Calculated properties

With r2SCAN, we obtain for LaInO in P4/nmm (remark: the crystal is unstable) an energy liberated by reaction with solid Al of 2.26 eV per Al atom. Calculations on La6In2C in Fm-3m with r2SCAN (remark: the crystal is unstable) yield an energy liberated by reaction with solid Al of 0.90 eV per Al atom. Calculations on La5Ga2Bi in I4/mcm with r2SCAN yield an energy liberated by reaction with solid Al of 0.80 eV per Al atom and a first-step aluminum uptake by weight of starting material of 5.2 %. Calculations on Li2PtAl in F-43m with r2SCAN yield an energy liberated by reaction with solid Al of 0.79 eV per Al atom and a first-step aluminum uptake by weight of starting material of 11.4 %. With r2SCAN, we obtain for Y4PuSe5 in Immm an energy liberated by reaction with solid Al of 0.65 eV per Al atom and a first-step aluminum uptake by weight of starting material of 1.4 %. With r2SCAN, we obtain for Sc4C2S in Cmcm (remark: the crystal is unstable) an energy liberated by reaction with solid Al of 2.25 eV per Al atom. Calculations on hexagonal zirconium monoxide with r2SCAN yield an energy liberated by reaction with solid Al of 0.71 eV per Al atom and a first-step aluminum uptake by weight of starting material of 25.2 %. Calculations on CaF2-type cobalt disilicide with r2SCAN yield an energy liberated by reaction with solid Al of 0.11 eV per Al atom and a first-step aluminum uptake by weight of starting material of 43.0 %. With r2SCAN, we obtain for Sc4Cu2In5 in P2/m (remark: the crystal is unstable) an energy liberated by reaction with solid Al of 0.77 eV per Al atom. Calculations on ZrNiAl in P-62m with r2SCAN yield an energy liberated by reaction with solid Al of 0.67 eV per Al atom and a first-step aluminum uptake by weight of starting material of 24.0 %. Calculations on LaMnSi2 in Cmcm with r2SCAN yield an energy liberated by reaction with solid Al of 0.27 eV per Al atom and a first-step aluminum uptake by weight of starting material of 21.6 %. Calculations on Y6C3Se2 in C2/m with r2SCAN yield an energy liberated by reaction with solid Al of 1.06 eV per Al atom and a first-step aluminum uptake by weight of starting material of 2.1 %. Calculations on C49 HfSi2 in Cmcm with r2SCAN yield an energy liberated by reaction with solid Al of 0.02 eV per Al atom and a first-step aluminum uptake by weight of starting material of 34.5 %.